Computed values

DFT-HSE06 predicts that the Rh-Co compound Rh$_{4}$Co (I4/m) has an average volume per atom of 13 Å³/atom.

HSE06+D3 gives HgCl (I4/mmm) a theoretical E$_{gap}$ of 3.7 eV. Measurements on it find a band gap of 3.5 eV.